Computed values

hybrid DFT (HSE06) run on Sb₄B₂O₉ (Pmmn) finished: calculated band gap = 4.13 eV
r2SCAN+rVV10 run on CaCo₂O₄ (P2₁/m) finished: calculated band gap = 1.79 eV